Calculated properties

| Formula | Case | Method | Remark | Fermi level above the conduction band edge (undoped host with as many electrons in jellium) [eV] |
|---|---|---|---|---|
| H_O-doped α-Ga2O3 (R-3c) at 2.08% O-site occupancy (1.3×10^21 cm^-3) | periodic array of neutral dopants, at the undoped r2SCAN lattice, no spin-orbit coupling | HSE06 on r2SCAN geometries | not checked against measurements | 1.335 |